When ScMn$_6$Sn$_6$ in P6/mmm is calculated with PBEsol+DMFT, the largest lasting moment of a d shell in the paramagnet is 2.313 μB and the largest instantaneous moment of a d shell is 2.844 μB. When the (10-10) surface of Hf3C2N in P-3m1 (11.2 Å film) is calculated with GGA-PBEsol, the work function is 4.33 eV. When the (1 0 1) facet of Fe$_5$AlSi$_4$ in P4/mmm (slab thickness = 10.8 Å) is calculated with BEEF-vdW, the work function is 4.65 eV. When Fe substituting for Cu in DyAgCu4 in F-43m (1 in 16) is calculated with SevenNet-0 (machine-learned potential), the substitution energy is 0.84 eV.